## perovskite BaZrO<sub>3</sub> with 1 Sc and 1 Ta both substituting for Zr per 8 formula units, lowest-energy configuration found, zero stress, SG P2/m, pseudocubic a ≤ b ≤ c, single-domain, 0 K, strain held fixed
LDA results
remark: not checked against measurements; its symmetry isn't settled
relative permittivity ε<sub>r</sub> in the a direction from the D–E chord between ±1 MV/cm: 52.8
induced dipole moment per unit volume along a at 1 MV/cm: 4.59 μC cm⁻²
energy stored per unit volume at 1 MV/cm in the a direction: 2.28 J/cm³

## wurtzite aluminum nitride (P6<sub>3</sub>mc), vanadium on the Al site, charge 0, spin 1, about C3v symmetry, nucleus: N with 3 Al at 1.88 Å and 1 V at 2.01 Å, 2.01 Å from the atom with the most spin
r2SCAN on HSE06 geometries results
remark: in a test radical the isotropic part was over 25% off the all-electron value
¹⁴N isotropic hyperfine coupling constant: -1.75 MHz
¹⁴N anisotropic hyperfine constant b (A∥ = a + 2b): -0.43 MHz

## fluorinated β-Ga<sub>2</sub>O<sub>3</sub>(010) with 2.9 terminal and 8.7 bridging F per nm², etch step *GaF2 + HCl(g) → *GaF2-Cl + H (on 1 O) (HCl splitting its H-Cl bond), at a site with one Ga that starts bonded to F at 1.75, F at 1.99, O at 1.87, O at 1.87 and O at 2.05 Å, 1.37 nm² cell
r2SCAN+rVV10 results
remark: the surface is metastable, as it has a lower form
ZPE(TS) − ZPE(adsorbed reactant): -0.05 eV
ΔE<sub>ZPE</sub> of the transition state vs. separated reactants: 0.01 eV
ΔZPE for reactant adsorption: 0.06 eV
vibrational zero-point correction to the product energy with respect to the infinitely separated reactants: 0.16 eV

## clean α-Al<sub>2</sub>O<sub>3</sub>(0001), C atom (in CO; bonded to O, and to Al of the surface) of the adsorbed product of the step CCTBA → CO* + C11H10Co2O5* (CCTBA dissociates at its Co-C bond), θ = 0.73 nm⁻²
r2SCAN ΔSCF on r2SCAN+rVV10 geometries results
remark: not checked against measurements; the product may have lower forms; functionals disagree widely
initial-state part of the C 1s shift (relative to C bonded to O and Co in gaseous CCTBA, a mean over 6 such atoms): 1.02 eV

## monoclinic hafnium oxide, Ba–Ba defect pair (Ba<sub>Hf</sub>–Ba<sub>Hf</sub>), ground-state configuration in each charge state
HSE06 results
remark: not checked against measurements
ΔE<sub>f</sub> (q = -4, E<sub>F</sub> = E<sub>VBM</sub>) at a hydrostatic volume change ΔV/V<sub>0</sub> = -1.5%: 436 meV
ΔE<sub>f</sub> (q = -4, E<sub>F</sub> = E<sub>VBM</sub>) at a hydrostatic volume change ΔV/V<sub>0</sub> = +1.5%: -415 meV
formation energy at -2% (001) biaxial strain relative to the unstrained crystal, charge state -4, Fermi level at the valence band maximum: 1824 meV
formation energy at +2% (001) biaxial strain relative to the unstrained crystal, charge state -4, Fermi level at the valence band maximum: -1642 meV
change in defect formation energy at -1% strain under uniaxial stress along [100], charge state -4, Fermi level at the VBM: 217 meV
change in defect formation energy at +1% strain under uniaxial stress along [100], charge state -4, Fermi level at the VBM: -232 meV

## β-silicon carbide, Mn on the Si site, 3C polytype, charge 0, spin 3/2, about Cs symmetry, nucleus: Si with 4 C at 1.88 to 1.89 Å, 3.08 Å from the atom with the most spin, mean of 2 alike
DD-PBE0 on HSE06 geometries results
remark: the isotropic part lacks core polarization
isotropic ²⁹Si hyperfine parameter A<sub>iso</sub>: -9.29 MHz
anisotropic part b of the silicon-29 hyperfine interaction (where A∥ = a + 2b): -0.75 MHz

## gas-phase oxidative addition WCp2 + HBr → WHCp2Br
PBE0-D3(BJ)//ωB97X-D3(BJ) results
remark: the same calculation in ωB97M-V missed its lab check on activation energies; strong spin-orbit coupling is left out
298 K activation enthalpy for the singlet channel measured from the separated-reactant asymptote: 13.9 kJ mol⁻¹

## wet-etch cleavage of the Ge–O bond of Ge(GeH<sub>3</sub>)<sub>3</sub>–OGeH<sub>3</sub> (Ge native-oxide cluster model) by HF(aq), associative attack at 1 molar etchant, with 3 more water molecules included explicitly
ωB97M-V/SMD//B3LYP-D4 results
remark: this method missed its lab check
G(reactant complex) − G(separated reactants) at 25 °C: 13.9 kJ mol⁻¹
relative Gibbs energy of the intermediate adduct (25 °C, separated reactants taken as zero): 11.0 kJ mol⁻¹
Gibbs energy ΔG of the post-reactive complex relative to the reactants at infinite separation (25 °C): 9.0 kJ mol⁻¹

## protolytic elimination of CH<sub>4</sub> from W(CH<sub>3</sub>)<sub>6</sub> + HCl to form W(CH<sub>3</sub>)<sub>5</sub>Cl in the gas phase
transition-state theory with Eckart tunneling on ωB97M-V//ωB97X-D3(BJ) results
remark: this method missed its lab check on rates
common logarithm of the high-pressure limiting rate coefficient in cm³ molecule⁻¹ s⁻¹ at 100 °C: -19.1
common logarithm of the high-pressure limiting rate coefficient in cm³ molecule⁻¹ s⁻¹ at 200 °C: -18.0
common logarithm of the high-pressure limiting rate coefficient in cm³ molecule⁻¹ s⁻¹ at 300 °C: -17.3
common logarithm of the high-pressure limiting rate coefficient in cm³ molecule⁻¹ s⁻¹ at 400 °C: -16.7

## In-Ga-Zn oxide (amorphous, 3:2:1 metal atomic ratio), In atom (with a share of the trapped electrons; neighbours O at 2.06, 2.20, 2.25, 2.26 and 2.42 Å; nearest metal In at 2.93 Å; 3.33 Å from the defect) at an O vacancy holding one H (charge -1; as H on metal; the missing O was bonded to 2 In and 1 Ga; nearest metals Ga at 1.9 Å, In at 2.3 Å, In at 2.3 Å, In at 3.3 Å and In at 3.5 Å)
r2SCAN results
remark: such values missed their lab check, which had only other elements; a learned potential made the glass; it may ionize in a larger cell; metals trap two of the electrons, and in HSE06 such forms are almost never as stable as charge +1
C_Q (e²qQ/h) of ¹¹⁵In: -176 MHz
asymmetry parameter η of the electric field gradient tensor: 0.75

## amorphous indium zinc oxide with an atomic In:Zn ratio of 1:3, metal with a share of the trapped electrons at an O vacancy holding one H (charge -1; with two electrons trapped on metals)
LAK ΔSCF on r2SCAN geometries results
remark: not checked against measurements; a learned potential made the glass; without the cell's charged background, about 0.2 eV higher per unit of positive charge; most sites may ionize in a larger cell; some sites aren't minima in HSE06; some sites include a lasting rearrangement of the glass; most sites are probably less stable than at charge +1
Zn 2p BE shift vs. the defect-free film's Zn mean (average of 25 Zn sites): 0.07 eV
minimum Zn 2p core-level shift (CLS) across 25 Zn sites, referenced to the mean Zn binding energy in the defect-free film: -0.37 eV
Zn 2p core-level shift (CLS) from the mean Zn 2p BE of the defect-free film, maximum across the 25 sites that are Zn: 0.48 eV
avg. ΔBE(Zn 2p) (7 sites bonded to 2 O, vs. mean Zn BE of the defect-free film): 0.27 eV
average Zn 2p BE shift for the 3 sites with 2 O and 1 H nearest neighbors (vs. the Zn mean in the defect-free film): 0.21 eV
avg. ΔBE(Zn 2p) (14 sites bonded to 3 O, vs. mean Zn BE of the defect-free film): -0.05 eV

## the gas-phase ligand exchange SiF4 + Al(N(CH3)2)3 → SiF3N(CH3)2 + Al(N(CH3)2)2F
PBE0-D3(BJ)//ωB97X-D3(BJ) results
remark: not checked against measurements
enthalpy change from reactants to products at 298 K: -40.2 kJ mol⁻¹